{"formula": "tetragonal barium platinum phosphide BaPt2P2", "sg": "P4/nmm, #129", "xc": "r2SCAN", "free-carrier plasma frequency [eV]": 4.30, "Fermi velocity v_F (rms) [×10⁵ m/s]": 5.36, "figure of merit ρ_0λ [×10⁻¹⁶ Ω m²]": 15.7, "lowest Drude plasma frequency [eV]": 1.84, "maximum plasma frequency [eV]": 5.10, "best-axis ρλ [×10⁻¹⁶ Ω m²]": 11.5}